DFT results

compound, symmetry, functional, result
GaSiO3, #96, r2SCAN+rVV10, V/N 15 Å^3/atom
Sr2Fe2O5, #69, r2SCAN meta-GGA, magnetic moment 0.0 μB per atom